{"compound": "adsorbed silicon atom on the Si-terminated surface of (101)-oriented C11b MoSi2", "system": "unreconstructed surface, lowest-energy termination", "method": "r²SCAN", "remark": "not checked against measurements; this ideal face wouldn't be stable in equilibrium", "Vineyard prefactor for hopping along [010] [THz]": 2.6, "imaginary frequency of the transition state for diffusion along [010] (absolute value) [THz]": 1.0}